Relaxed structures from a DFT study of a Si vacancy near the interface of HfO2 on Si(001)

They can include metastable forms and reference structures, such as a clean host or a free molecule. Learned potentials proposed many of the starting structures, and made any amorphous part.

A periodic cell (H4Hf39O90Si103, charge -1, net moment 1 μB), relaxed in r2SCAN:
236
Lattice="10.8885 0 0 0 10.8885 0 -0.3885 -0.5417 31.6355" pbc="T T T"
O 1.304 9.208 0.192
Si 5.389 10.506 0.216
O 1.249 4.094 0.265
Si 0.058 10.245 0.444
Si 2.47 3.019 0.503
Si 7.547 3.113 0.708
Si 6.071 5.048 0.749
Si 0.028 5.123 0.677
Si 2.42 8.116 0.693
O 8.213 7.898 1.356
Si 1.252 1.178 1.664
Si 6.597 1.185 1.682
Si 4.019 9.394 1.816
Si 4.118 4.069 1.884
Si 9.268 9.117 1.865
Si 9.387 3.926 1.956
Si 1.221 6.638 2.01
Si 7.068 6.843 2.003
Si 2.64 10.8 3.14
Si 8.044 10.751 3.077
Si 5.312 2.528 3.195
Si 10.815 2.502 3.156
Si 5.414 8.055 3.186
Si 2.691 5.329 3.271
Si 10.769 8.029 3.324
Si 8.162 5.326 3.402
Si 9.42 1.183 4.513
Si 1.28 3.92 4.542
Si 3.956 1.231 4.591
Si 6.692 3.909 4.58
Si 4.035 6.714 4.59
Si 1.288 9.442 4.561
Si 6.718 9.452 4.553
Si 9.49 6.684 4.743
Si 2.612 2.597 5.949
Si 8.085 2.564 5.913
Si 5.351 5.309 5.943
Si 2.645 8.069 5.929
Si 5.348 10.777 5.934
Si 10.774 10.76 5.923
Si -0.023 5.286 5.984
Si 8.057 8.087 5.957
Si 1.228 1.25 7.292
Si 6.709 1.242 7.309
Si 9.438 3.945 7.284
Si 3.971 3.972 7.319
Si 1.304 6.692 7.326
Si 6.701 6.706 7.293
Si 3.988 9.422 7.297
Si 9.422 9.423 7.328
Si 2.607 -0.105 8.624
Si 8.085 5.344 8.614
Si 8.056 -0.109 8.691
Si 5.345 2.611 8.665
Si 10.779 2.613 8.665
Si 2.637 5.338 8.707
Si -0.101 8.048 8.663
Si 5.328 8.052 8.656
Si 3.939 1.252 10.009
Si 9.416 1.279 10.034
Si 1.236 3.977 10.048
Si 6.716 4.019 9.984
Si 9.419 6.682 10.024
Si 1.266 9.433 10.002
Si 6.661 9.417 10.037
Si 3.997 6.71 10.059
Si -0.08 -0.077 11.345
Si 5.274 -0.099 11.378
Si 2.598 2.607 11.395
Si 8.066 2.688 11.35
Si -0.111 5.348 11.411
Si 5.364 5.332 11.386
Si 8.008 8.016 11.358
Si 2.612 8.085 11.373
Si 6.612 1.377 12.628
Si 9.397 9.434 12.591
Si 3.984 3.971 12.728
Si 1.288 6.713 12.741
Si 1.239 1.266 12.797
Si 9.409 4.007 12.798
Si 6.675 6.671 12.81
Si 3.923 9.433 12.796
Si 8.019 -0.012 13.781
Si -0.159 8.1 13.949
Si 5.307 2.645 14.132
Si 2.69 5.355 14.083
Si 5.263 8.03 14.131
Si 2.579 -0.079 14.196
Si -0.084 2.672 14.16
Si 8.037 5.32 14.205
Si 6.702 9.563 15.143
Si 9.258 1.275 15.272
Si 9.495 6.739 15.403
Si 1.138 9.385 15.432
Si 1.336 4.062 15.511
Si 3.985 1.274 15.573
Si 6.619 3.985 15.608
Si 3.953 6.676 15.625
Si 8.136 8.318 16.418
Si 10.337 10.573 16.54
Si 2.01 7.577 16.634
Si 5.577 -0.039 16.735
Si 0.357 5.843 16.696
Si 7.713 2.252 16.759
Si 2.928 2.947 16.884
Si 5.161 5.176 17.096
O 9.191 9.463 17.206
O 6.673 1.067 17.329
O 7.013 7.631 17.341
O 4.05 3.992 17.602
H 8.429 2.791 17.943
O 10.568 0.437 18.003
H 2.202 8.007 18.038
O 5.013 9.881 17.968
O -0.031 5.421 18.215
O 2.34 2.346 18.297
O 5.731 5.759 18.53
Hf 5.951 8.02 18.99
Hf 9.182 10.269 19.281
Hf 0.947 1.43 19.432
O 7.662 9.032 19.405
O 1.639 10.33 19.534
O 3.884 7.926 19.574
Hf 3.647 10.034 19.689
O 10.53 2.873 19.771
O 8.04 0.935 19.887
O 4.283 1.105 19.916
Hf 10.08 4.899 19.948
O 8.549 6.199 19.855
O 5.921 3.055 20.039
Hf 3.882 3.216 20.15
O 10.059 8.795 20.305
Hf 6.784 5.003 20.43
O 2.429 4.609 20.464
O 8.456 3.818 20.63
O 5.436 9.787 20.641
O 6.474 7.171 20.732
O 10.441 0.422 20.765
Hf 6.196 0.956 20.767
O 4.765 5.118 21.036
O 2.033 2.017 21.052
Hf 3.29 6.673 21.123
Hf 8.329 7.897 21.165
Hf 9.162 2.056 21.361
O 0.297 5.335 21.536
Hf 0.811 9.639 21.464
O 1.469 7.702 21.572
O 2.902 10.122 21.624
O 7.569 9.951 21.893
O 7.263 2 22.185
O 3.978 2.954 22.212
Hf 1.625 3.869 22.264
O 4.375 7.719 22.322
O 9.087 6.408 22.427
O -0.273 2.891 22.537
O 6.849 4.989 22.494
O 5.186 0.551 22.637
Hf 3.143 0.939 22.706
Hf 5.646 9.177 22.74
O 2.978 5.5 22.923
O 10.138 8.801 22.863
Hf 0.111 6.826 22.994
O 1.002 -0.169 23.245
Hf 4.952 4.596 23.198
O 7.36 8.019 23.25
O 9.172 0.829 23.397
O 1.991 2.324 23.671
Hf 8.566 9.818 23.711
Hf 7.779 6.066 24.015
Hf 0.151 1.568 24.074
Hf 6.72 1.55 24.09
O 0.817 5.122 24.066
O 1.588 7.8 24.338
O 3.226 -0.205 24.448
O 5.888 3.302 24.412
O 6.602 10.42 24.418
O 5.672 6.059 24.502
O 9.88 6.735 24.848
O 4.912 8.629 24.753
Hf 2.568 6.076 24.958
O 3.603 4.318 25.075
O 8.508 4.492 25.224
Hf 1.547 9.658 25.23
O 0.198 2.955 25.526
O 5.064 1.383 25.587
O 8.746 9.678 25.714
O 0.639 0.494 25.788
O 7.938 1.595 25.761
Hf 10.491 4.907 25.782
O 7.588 7.086 25.862
Hf 4.664 10.333 25.866
Hf 5.624 7.317 26.094
Hf 4.369 3.082 26.365
O 3.652 6.869 26.509
O 1.383 5.776 26.567
Hf 9.338 7.839 26.584
O 0.24 8.822 26.696
O 2.918 9.592 26.748
Hf 7.773 3.372 26.857
O 5.916 4.297 26.875
O 6.065 9.252 27.048
Hf 7.931 -0.047 27.299
Hf 0.418 1.916 27.342
O 2.474 2.781 27.318
O 9.754 3.467 27.367
O 9.851 6.076 27.533
O 4.388 0.387 27.923
O 9.717 0.601 27.881
O 6.98 1.787 27.99
Hf 2.385 6.803 28.182
O 8.818 8.97 28.222
O 6.195 6.825 28.269
O 1.315 0.317 28.545
O 4.688 3.032 28.739
O 7.807 4.384 28.742
Hf -0.194 9.788 28.693
O 3.685 5.371 28.752
Hf 2.958 10.053 28.787
Hf 5.836 4.929 28.888
O 4.055 8.342 28.947
Hf 10.113 4.698 29.037
O 1.487 8.565 28.995
O 6.83 -0.362 29.126
O 0.518 3.047 29.091
Hf 2.493 3.688 29.138
Hf 6.014 8.624 29.133
O 1.203 5.45 29.178
Hf 5.535 1.225 29.262
O 4.289 -0.139 30.514
O 10.137 10.106 30.57
O 2.808 2.419 30.674
O 5.537 4.938 30.826
H 7.396 2.321 30.852
O 9.807 5.093 30.951
H 2.64 6.917 31.132
O 5.92 8.817 31.14

A periodic cell (H4Hf39O90Si103, charge -1, net moment 1 μB), relaxed in r2SCAN:
236
Lattice="10.8885 0 0 0 10.8885 0 -0.3885 -0.5417 31.6355" pbc="T T T"
Si 5.231 10.398 0.048
O 1.371 4.208 0.203
Si 6.083 4.984 0.187
O 1.351 9.343 0.225
O 6.118 0.874 0.358
Si 2.504 3.042 0.539
Si 0.049 10.313 0.466
O 6.744 6.482 0.604
Si 7.802 3.324 0.68
Si 0.15 5.234 0.66
Si 2.477 8.256 0.725
Si 1.231 1.277 1.681
Si 4.239 4.158 1.747
Si 6.849 1.513 1.764
Si 9.212 9.143 1.843
Si 7.339 7.266 1.931
Si 4.057 9.536 1.875
Si 9.524 4.129 2.007
Si 1.298 6.758 2.001
Si 8.118 -0.034 3.087
Si 2.659 0.057 3.154
Si -0.023 2.63 3.193
Si 5.386 2.705 3.191
Si 2.815 5.427 3.193
Si 5.525 8.224 3.172
Si 8.233 5.556 3.328
Si 10.791 8.133 3.298
Si 9.465 1.304 4.529
Si 1.379 4.045 4.517
Si 6.772 4.107 4.535
Si 4.126 6.833 4.537
Si 1.318 9.548 4.54
Si 4.019 1.376 4.57
Si 6.778 9.604 4.584
Si 9.544 6.816 4.757
Si -0.067 -0.019 5.925
Si 5.382 0.021 5.936
Si 2.673 2.716 5.946
Si 8.122 2.709 5.884
Si 5.414 5.444 5.932
Si 2.699 8.168 5.881
Si 0.038 5.39 5.96
Si 8.11 8.214 5.968
Si 1.282 1.358 7.282
Si 6.749 1.377 7.294
Si 9.494 4.05 7.267
Si 4.031 4.089 7.307
Si 1.359 6.797 7.303
Si 6.754 6.823 7.297
Si 4.024 9.522 7.275
Si 9.472 9.538 7.337
Si 2.643 -0.015 8.616
Si 8.129 5.438 8.605
Si 5.36 8.153 8.648
Si 8.087 0.004 8.678
Si -0.071 2.705 8.656
Si 5.382 2.716 8.665
Si 2.676 5.437 8.693
Si -0.056 8.141 8.654
Si 3.974 1.34 10.001
Si 9.451 1.37 10.028
Si 1.274 4.065 10.037
Si 6.758 4.11 9.981
Si 9.46 6.769 10.018
Si 1.302 9.52 9.998
Si 6.693 9.515 10.025
Si 4.032 6.8 10.052
Si -0.059 -0.003 11.341
Si 8.032 8.096 11.346
Si 5.296 -0.022 11.375
Si 2.62 2.682 11.389
Si 8.092 2.763 11.351
Si -0.083 5.42 11.407
Si 5.39 5.409 11.381
Si 2.636 8.159 11.371
Si 6.637 1.444 12.627
Si 9.419 9.503 12.589
Si 4.009 4.039 12.724
Si 1.313 6.778 12.739
Si 1.258 1.335 12.793
Si 9.433 4.072 12.798
Si 6.699 6.741 12.805
Si 3.944 9.5 12.793
Si 8.029 0.043 13.786
Si -0.15 8.151 13.946
Si 5.317 2.694 14.132
Si 2.703 5.409 14.085
Si 5.273 8.082 14.129
Si 2.586 -0.025 14.191
Si -0.074 2.726 14.165
Si 8.048 5.372 14.203
Si 6.711 9.608 15.141
Si 9.267 1.32 15.283
Si 9.509 6.78 15.402
Si 1.146 9.431 15.427
Si 1.349 4.107 15.515
Si 3.993 1.312 15.573
Si 6.63 4.024 15.608
Si 3.967 6.72 15.63
Si 8.126 8.339 16.411
Si 10.331 10.598 16.538
Si 2.02 7.623 16.631
Si 5.573 -0.017 16.741
Si 0.367 5.883 16.706
Si 7.708 2.281 16.768
Si 2.926 2.971 16.891
Si 5.163 5.197 17.095
O 9.186 9.48 17.203
O 6.663 1.097 17.332
O 7.001 7.651 17.331
O 4.048 4.017 17.602
O 10.559 0.439 18.01
H 8.413 2.816 17.961
H 2.212 8.07 18.03
O 5.008 9.886 17.965
O -0.027 5.438 18.219
O 2.343 2.354 18.306
O 5.742 5.761 18.534
Hf 5.95 8.002 19.002
Hf 9.186 10.232 19.283
Hf 0.947 1.402 19.428
O 7.671 8.991 19.419
O 1.622 10.298 19.527
O 3.873 7.882 19.578
Hf 3.629 9.986 19.678
O 10.528 2.846 19.769
O 8.024 0.882 19.881
O 4.255 1.063 19.919
Hf 10.072 4.87 19.935
O 8.538 6.167 19.862
O 5.904 3.013 20.03
Hf 3.864 3.176 20.148
O 10.056 8.753 20.317
Hf 6.769 4.972 20.425
O 2.406 4.563 20.473
O 8.442 3.779 20.603
O 5.429 9.742 20.625
O 6.465 7.145 20.748
O 10.43 0.389 20.765
Hf 6.174 0.921 20.752
O 4.746 5.068 21.029
O 2.014 1.973 21.057
Hf 3.268 6.616 21.126
Hf 8.326 7.854 21.186
Hf 9.143 2.025 21.341
O 0.271 5.279 21.543
Hf 0.795 9.585 21.46
O 1.446 7.647 21.586
O 2.886 10.073 21.614
O 7.557 9.875 21.918
O 7.256 1.946 22.167
O 3.969 2.89 22.208
Hf 1.596 3.808 22.267
O 4.352 7.66 22.317
O 9.064 6.349 22.442
O 10.582 2.827 22.544
O 6.834 4.944 22.48
O 5.181 0.501 22.621
Hf 3.135 0.887 22.7
Hf 5.63 9.106 22.729
O 2.961 5.419 22.936
O 10.109 8.736 22.888
Hf 0.088 6.757 23.012
O 0.963 -0.24 23.24
Hf 4.948 4.511 23.198
O 7.334 7.949 23.283
O 9.114 0.769 23.458
O 1.964 2.257 23.668
Hf 8.534 9.741 23.745
Hf 7.755 5.987 24.031
Hf 0.122 1.498 24.076
Hf 6.71 1.482 24.074
O 0.779 5.034 24.076
O 3.198 -0.286 24.413
O 5.953 3.25 24.374
O 1.568 7.691 24.352
O 6.53 10.346 24.431
O 5.642 5.97 24.502
O 4.872 8.526 24.738
O 9.836 6.646 24.863
Hf 2.535 5.951 24.973
O 3.591 4.191 25.096
Hf 1.498 9.57 25.199
O 8.459 4.405 25.26
O 4.994 1.338 25.532
O 0.152 2.871 25.541
O 8.647 9.582 25.746
O 0.613 0.422 25.783
O 7.857 1.49 25.816
Hf 10.443 4.818 25.802
Hf 4.648 10.26 25.814
O 7.54 6.98 25.897
Hf 5.57 7.225 26.082
Hf 4.274 2.951 26.43
O 3.638 6.694 26.532
O 1.346 5.668 26.582
Hf 9.294 7.752 26.599
O 0.171 8.765 26.65
O 2.894 9.463 26.666
Hf 7.718 3.258 26.885
O 5.847 4.158 26.943
O 5.99 9.132 27.046
Hf 7.859 -0.147 27.343
Hf 0.352 1.822 27.356
O 2.405 2.7 27.367
O 9.696 3.374 27.387
O 9.812 5.985 27.554
O 4.332 0.309 27.867
O 9.653 0.508 27.89
O 6.908 1.68 28.066
Hf 2.368 6.68 28.21
O 8.776 8.874 28.248
O 6.146 6.658 28.337
O 1.254 0.211 28.509
Hf -0.262 9.702 28.717
Hf 2.873 9.916 28.679
O 4.62 2.907 28.791
O 7.753 4.279 28.799
Hf 5.779 4.762 28.934
O 3.668 5.262 28.895
O 3.954 8.165 28.853
O 1.397 8.437 28.949
O 0.448 2.94 29.124
Hf 10.068 4.615 29.061
Hf 5.901 8.474 29.103
O 6.728 10.38 29.133
Hf 2.423 3.574 29.214
O 1.17 5.339 29.191
Hf 5.438 1.068 29.306
O 4.048 -0.404 30.344
O 10.103 10.108 30.583
O 2.787 2.27 30.697
H 7.871 2.21 30.995
O 9.837 5.139 30.958
O 5.75 8.648 31.099
H 2.712 7.084 31.156

A periodic cell (H4Hf39O90Si103, charge -2), relaxed in r2SCAN:
236
Lattice="10.8885 0 0 0 10.8885 0 -0.3885 -0.5417 31.6355" pbc="T T T"
O 1.255 4.095 0.243
O 1.315 9.209 0.196
Si 5.387 10.506 0.25
Si 2.475 3.017 0.492
Si 0.06 10.236 0.464
Si 7.536 3.102 0.709
Si 0.033 5.117 0.679
Si 2.423 8.11 0.707
Si 6.069 5.042 0.753
O 8.213 7.892 1.359
Si 1.26 1.17 1.663
Si 6.605 1.172 1.699
Si 4.026 9.376 1.839
Si 4.123 4.053 1.879
Si 9.276 9.099 1.882
Si 9.395 3.912 1.952
Si 1.225 6.625 2.019
Si 7.076 6.827 2.012
Si 8.056 10.731 3.089
Si 2.641 10.789 3.147
Si 5.313 2.514 3.199
Si 10.819 2.486 3.154
Si 5.425 8.031 3.199
Si 2.7 5.312 3.271
Si 10.773 8.01 3.334
Si 8.17 5.308 3.402
Si 9.432 1.163 4.522
Si 1.288 3.9 4.544
Si 3.963 1.212 4.601
Si 6.7 3.892 4.584
Si 4.045 6.691 4.6
Si 1.292 9.425 4.57
Si 6.726 9.433 4.565
Si 9.499 6.659 4.754
Si 8.097 2.54 5.913
Si 5.36 5.289 5.947
Si 2.653 8.045 5.929
Si 10.779 10.741 5.931
Si 5.354 10.756 5.937
Si 2.62 2.575 5.953
Si -0.013 5.262 5.985
Si 8.066 8.064 5.96
Si 1.239 1.225 7.3
Si 6.72 1.217 7.313
Si 3.983 3.947 7.324
Si 9.452 3.918 7.288
Si 1.316 6.664 7.331
Si 6.714 6.681 7.299
Si 4 9.394 7.302
Si 9.432 9.397 7.335
Si 2.621 -0.132 8.625
Si 8.101 5.317 8.612
Si 8.064 -0.135 8.691
Si -0.102 2.586 8.668
Si 5.355 2.584 8.664
Si 2.649 5.311 8.707
Si -0.087 8.017 8.663
Si 5.341 8.023 8.656
Si 3.955 1.221 10.014
Si 9.427 1.247 10.038
Si 6.73 3.99 9.982
Si 9.434 6.651 10.029
Si 1.278 9.403 10.003
Si 6.672 9.388 10.042
Si 1.248 3.948 10.052
Si 4.012 6.679 10.06
Si -0.07 -0.11 11.345
Si 8.076 2.655 11.348
Si 5.286 -0.131 11.384
Si 2.609 2.57 11.394
Si -0.097 5.317 11.415
Si 5.379 5.299 11.383
Si 8.026 7.989 11.358
Si 2.63 8.054 11.368
Si 6.632 1.34 12.636
Si 9.413 9.404 12.603
Si 4.003 3.927 12.723
Si 1.31 6.683 12.737
Si 1.252 1.226 12.802
Si 9.422 3.965 12.8
Si 6.693 6.641 12.806
Si 3.932 9.4 12.803
Si 8.045 -0.036 13.797
Si -0.129 8.073 13.944
Si 5.312 2.592 14.13
Si 2.706 5.315 14.062
Si 5.285 8.002 14.127
Si 2.579 -0.123 14.209
Si -0.077 2.623 14.165
Si 8.055 5.287 14.193
Si 6.725 9.535 15.152
Si 9.289 1.22 15.319
Si 9.53 6.701 15.377
Si 1.351 4.025 15.491
Si 1.134 9.354 15.466
Si 3.994 1.218 15.589
Si 6.636 3.936 15.581
Si 3.967 6.634 15.6
Si 8.177 8.274 16.39
Si 2.031 7.53 16.627
Si 10.321 10.501 16.625
Si 0.379 5.803 16.674
Si 5.605 -0.077 16.754
Si 7.725 2.224 16.759
Si 2.925 2.906 16.868
Si 5.166 5.111 17.04
O 7.034 7.488 17.224
O 6.673 1.056 17.342
O 9.184 9.391 17.253
O 4.05 3.949 17.592
H 8.42 2.792 17.945
H 2.248 7.933 18.038
O 5.075 9.835 18.014
O 10.55 0.334 18.108
O -0.021 5.372 18.193
O 2.325 2.354 18.305
O 5.726 5.694 18.484
Hf 5.964 7.894 18.841
O 7.634 8.919 19.306
Hf 0.95 1.386 19.428
Hf 9.132 10.211 19.461
O 3.944 7.938 19.604
O 1.756 10.337 19.604
O 10.538 2.842 19.779
O 8.546 6.13 19.817
Hf 3.755 10.026 19.777
O 8.008 0.984 19.892
O 4.271 1.126 19.906
Hf 10.093 4.867 19.924
O 5.891 3.068 20.014
Hf 3.825 3.244 20.111
O 10.159 8.701 20.327
O 2.401 4.66 20.439
Hf 6.785 4.976 20.406
O 6.43 7.085 20.614
O 8.461 3.797 20.651
O 10.499 0.417 20.801
Hf 6.173 1.103 20.762
O 5.573 9.896 20.799
O 2.036 2.047 21.049
O 4.753 5.102 21.014
Hf 3.301 6.657 21.099
Hf 8.249 7.853 21.081
Hf 9.187 2.039 21.369
O 0.258 5.36 21.537
Hf 0.861 9.63 21.482
O 1.531 7.692 21.587
O 8.261 9.904 21.581
O 3.028 10.077 21.717
O 7.281 2.025 22.21
O 3.946 3.007 22.183
Hf 1.612 3.906 22.258
O 4.386 7.656 22.365
O -0.265 2.93 22.535
O 6.839 5.023 22.495
O 9.085 6.536 22.453
O 5.142 0.685 22.684
Hf 3.114 1.004 22.722
Hf 5.442 9.228 22.818
O 2.964 5.505 22.922
Hf 0.137 6.867 22.997
O 7.24 8.13 23.05
O 10.393 8.877 23.07
O 1.092 -0.034 23.191
Hf 4.932 4.625 23.191
O 9.209 0.881 23.406
Hf 8.632 9.843 23.584
O 2.004 2.415 23.7
Hf 7.757 6.138 23.991
Hf 0.164 1.629 24.077
Hf 6.715 1.556 24.096
O 0.804 5.16 24.077
O 6.723 10.424 24.157
O 5.797 3.286 24.413
O 1.657 7.818 24.359
O 3.206 -0.146 24.503
O 5.654 6.108 24.506
O 4.875 8.728 24.817
O 9.876 6.77 24.85
Hf 2.556 6.082 24.976
O 3.603 4.349 25.094
O 8.457 4.559 25.218
Hf 1.496 9.686 25.207
O 0.18 3.005 25.538
O 5.131 1.345 25.676
O 8.746 9.738 25.67
O 0.605 0.528 25.782
O 7.925 1.625 25.768
Hf 10.459 4.96 25.787
O 7.565 7.212 25.773
Hf 4.524 10.37 26.005
Hf 5.608 7.36 26.106
Hf 4.386 3.095 26.353
O 3.637 6.912 26.517
Hf 9.322 7.915 26.547
O 1.361 5.808 26.58
O 0.223 8.857 26.696
O 2.805 9.649 26.805
Hf 7.755 3.408 26.87
O 5.904 4.339 26.866
O 6.059 9.324 27.036
Hf 7.912 -0.011 27.268
Hf 0.396 1.95 27.343
O 2.473 2.798 27.311
O 9.731 3.515 27.368
O 9.812 6.133 27.525
O 9.692 0.641 27.886
O 4.323 0.413 28.002
O 6.953 1.828 27.998
Hf 2.364 6.849 28.188
O 6.178 6.874 28.238
O 8.782 9.016 28.202
O 1.274 0.357 28.576
O 4.682 3.071 28.723
O 7.781 4.43 28.738
Hf -0.231 9.824 28.703
O 3.667 5.414 28.759
Hf 5.81 4.97 28.888
O 4.038 8.395 28.931
Hf 2.906 10.095 28.896
Hf 10.104 4.752 29.034
O 1.453 8.596 29.021
O 6.803 -0.317 29.13
O 0.507 3.093 29.074
Hf 2.483 3.716 29.128
Hf 6 8.674 29.133
O 1.187 5.495 29.178
Hf 5.528 1.271 29.302
O 4.265 -0.127 30.561
O 2.803 2.428 30.646
O 10.124 10.092 30.585
H 7.361 2.301 30.844
O 5.54 4.946 30.825
O 9.808 5.098 30.953
H 2.641 6.921 31.136
O 5.911 8.831 31.129

A periodic cell (H4Hf39O90Si103, charge -3, net moment 1 μB), relaxed in r2SCAN:
236
Lattice="10.8885 0 0 0 10.8885 0 -0.3885 -0.5417 31.6355" pbc="T T T"
Si 5.23 10.369 0.087
O 1.395 4.245 0.178
O 1.448 9.425 0.177
O 6.14 0.841 0.367
Si 0.16 10.417 0.548
Si 2.537 3.086 0.569
Si 0.148 5.236 0.663
Si 2.492 8.279 0.717
Si 7.722 3.36 0.789
Si 6.105 5.152 0.831
Si 1.323 1.325 1.676
Si 9.325 9.216 1.66
Si 6.849 1.468 1.802
Si 7.156 6.979 1.828
Si 4.186 4.149 1.863
Si 4.096 9.473 1.927
Si 9.537 4.106 2.022
Si 1.281 6.782 1.992
Si 8.191 10.793 3.033
Si 2.679 0.024 3.165
Si -0.011 2.597 3.196
Si 5.376 2.65 3.237
Si 2.751 5.431 3.243
Si 5.531 8.058 3.174
Si 10.753 8.178 3.233
Si 8.162 5.495 3.335
Si 9.456 1.263 4.524
Si 1.348 4.023 4.546
Si 1.312 9.498 4.537
Si 6.8 9.524 4.508
Si 4.021 1.321 4.605
Si 6.793 4.028 4.583
Si 4.089 6.807 4.584
Si 9.532 6.794 4.686
Si -0.068 -0.059 5.919
Si 5.417 -0.058 5.913
Si 8.131 2.64 5.927
Si 5.405 5.39 5.938
Si 2.676 8.137 5.919
Si 8.114 8.167 5.943
Si 2.666 2.681 5.959
Si 0.003 5.383 5.956
Si 1.277 1.314 7.29
Si 6.757 1.297 7.311
Si 4.032 4.041 7.323
Si 9.489 4.022 7.28
Si 1.338 6.758 7.323
Si 6.758 6.779 7.287
Si 4.04 9.479 7.283
Si 9.47 9.486 7.331
Si 2.653 -0.056 8.624
Si 8.124 5.402 8.621
Si 8.093 -0.064 8.701
Si -0.071 2.669 8.666
Si 5.385 2.657 8.674
Si 2.67 5.39 8.705
Si -0.068 8.099 8.677
Si 5.372 8.104 8.657
Si 3.979 1.291 10.021
Si 9.456 1.322 10.036
Si 6.759 4.06 9.99
Si 9.453 6.728 10.043
Si 1.306 9.476 10.007
Si 6.701 9.453 10.05
Si 1.277 4.016 10.056
Si 4.038 6.751 10.058
Si 5.304 -0.077 11.397
Si -0.053 -0.047 11.357
Si 2.623 2.631 11.412
Si 8.094 2.713 11.361
Si -0.082 5.372 11.427
Si 5.394 5.358 11.396
Si 2.646 8.113 11.378
Si 8.038 8.05 11.388
Si 6.65 1.39 12.646
Si 9.43 9.464 12.622
Si 4.019 3.982 12.738
Si 1.324 6.736 12.748
Si 1.262 1.281 12.818
Si 9.436 4.014 12.814
Si 6.703 6.691 12.827
Si 3.945 9.449 12.814
Si 8.051 0.01 13.819
Si -0.124 8.112 13.958
Si 5.318 2.628 14.139
Si 2.709 5.358 14.078
Si 5.284 8.042 14.146
Si 2.581 -0.086 14.22
Si -0.077 2.664 14.188
Si 8.059 5.322 14.21
Si 6.729 9.57 15.162
Si 9.29 1.256 15.349
Si 9.536 6.731 15.389
Si 1.356 4.059 15.504
Si 1.136 9.385 15.477
Si 3.998 1.244 15.593
Si 6.64 3.96 15.592
Si 3.968 6.667 15.62
Si 8.164 8.286 16.395
Si 2.03 7.562 16.64
Si 10.312 10.512 16.632
Si 0.381 5.83 16.693
Si 5.596 -0.064 16.764
Si 7.713 2.246 16.785
Si 2.917 2.915 16.873
Si 5.157 5.12 17.04
O 7.013 7.498 17.213
O 9.177 9.396 17.255
O 6.654 1.078 17.351
O 4.041 3.96 17.584
H 8.394 2.815 17.976
H 2.24 7.978 18.047
O 5.065 9.83 18.005
O 10.544 0.32 18.118
O -0.021 5.378 18.202
O 2.318 2.338 18.298
O 5.73 5.687 18.479
Hf 5.955 7.878 18.856
O 7.644 8.876 19.311
Hf 0.952 1.356 19.433
Hf 9.138 10.167 19.474
O 3.928 7.889 19.596
O 1.738 10.295 19.605
O 10.537 2.81 19.766
O 8.538 6.089 19.823
Hf 3.737 9.979 19.773
O 8.002 0.928 19.871
O 4.254 1.079 19.897
Hf 10.088 4.831 19.926
O 5.885 3.019 20.003
Hf 3.819 3.201 20.127
O 2.381 4.61 20.441
Hf 6.778 4.935 20.398
O 10.157 8.653 20.351
O 8.455 3.749 20.634
O 6.419 7.047 20.61
Hf 6.163 1.045 20.744
O 10.492 0.38 20.799
O 5.568 9.83 20.769
O 2.024 2 21.048
O 4.741 5.047 20.995
Hf 3.282 6.599 21.102
Hf 8.231 7.81 21.099
Hf 9.173 1.992 21.36
O 0.239 5.311 21.543
Hf 0.851 9.577 21.483
O 1.517 7.64 21.593
O 8.268 9.857 21.601
O 3.03 10.017 21.708
O 7.284 1.95 22.182
O 3.939 2.947 22.178
Hf 1.589 3.85 22.264
O 4.379 7.585 22.352
O 10.596 2.867 22.532
O 6.84 5.007 22.461
O 9.076 6.51 22.465
O 5.144 0.628 22.65
Hf 3.108 0.953 22.719
Hf 5.41 9.173 22.817
O 2.953 5.42 22.928
Hf 0.13 6.808 23.025
O 7.215 8.085 23.048
O 10.403 8.839 23.142
O 1.081 -0.075 23.158
Hf 4.949 4.555 23.186
O 9.164 0.825 23.454
Hf 8.597 9.775 23.624
O 1.983 2.358 23.692
Hf 7.753 6.067 24.012
Hf 6.718 1.499 24.086
Hf 0.145 1.564 24.082
O 0.766 5.067 24.071
O 6.665 10.354 24.174
O 5.904 3.251 24.303
O 1.664 7.695 24.348
O 3.197 -0.222 24.446
O 5.644 6.026 24.501
O 4.836 8.643 24.791
O 9.84 6.678 24.857
Hf 2.533 5.941 24.983
O 3.61 4.212 25.124
O 8.409 4.478 25.239
Hf 1.442 9.587 25.152
O 0.154 2.926 25.547
O 5.051 1.336 25.622
O 8.674 9.663 25.7
O 0.583 0.453 25.763
O 7.848 1.521 25.818
Hf 10.406 4.868 25.804
O 7.536 7.154 25.769
Hf 4.51 10.317 25.952
Hf 5.566 7.278 26.09
Hf 4.275 2.975 26.48
O 3.608 6.782 26.495
O 1.32 5.695 26.577
Hf 9.308 7.847 26.563
O 0.189 8.771 26.586
O 2.783 9.559 26.707
Hf 7.688 3.298 26.909
O 5.842 4.188 26.892
O 5.996 9.229 27.015
Hf 7.847 -0.106 27.317
Hf 0.335 1.862 27.36
O 2.392 2.717 27.393
O 9.68 3.429 27.365
O 9.773 6.05 27.531
O 9.63 0.564 27.904
O 4.275 0.342 27.952
O 6.891 1.71 28.077
Hf 2.319 6.726 28.176
O 6.119 6.745 28.206
O 8.771 8.934 28.234
O 1.218 0.269 28.529
O 4.641 2.946 28.793
O 7.74 4.336 28.759
O 3.607 5.274 28.754
O 3.921 8.217 28.812
Hf -0.308 9.782 28.807
Hf 2.812 9.958 28.772
Hf 5.746 4.85 28.936
O 1.336 8.487 28.95
O 6.702 -0.472 29.137
O 0.417 2.993 29.112
Hf 10.032 4.671 29.052
Hf 5.869 8.524 29.091
Hf 2.387 3.621 29.234
O 1.133 5.401 29.188
Hf 5.437 1.112 29.371
O 4.023 -0.4 30.402
O 10.176 10.236 30.645
O 2.816 2.325 30.707
O 5.511 4.929 30.853
H 7.527 2.379 30.975
O 9.823 5.119 30.955
O 5.709 8.62 31.065
H 2.726 7.092 31.15
